Simulation summary

Crystal	System	Functional	Remark	Result
a-InGaZnO (In:Ga:Zn = 3:1:1)	hydroxyl's O at interstitial H (charge -1; with two electrons trapped on metals)	r2SCAN ΔSCF	a learned potential made the glass; most sites may ionize in a larger cell; some sites aren't minima in HSE06; most sites include a lasting rearrangement of the glass; most sites are probably less stable than at charge +1	1σ scatter in ΔE_B(O 1s) over 33 sites 0.50 eV
amorphous In-Ga-Zn oxide (In:Ga:Zn = 1:4:1)	O atom (of those within 4 Å) whose 1s level changes most at an O vacancy (charge +2)	HSE06 ΔSCF on r2SCAN geometries	not checked against measurements; a learned potential made the glass; most sites include a lasting rearrangement of the glass	1σ scatter in ΔE_B(O 1s) over 34 sites 0.52 eV